First-principles data

[DFT-r2SCAN] CoPt2 (space group Cmcm): Fermi-level DOS including spin-orbit effects = 0.92 per eV per atom, binding energy per atom relative to free atoms (SOC included) = 5.07 eV per atom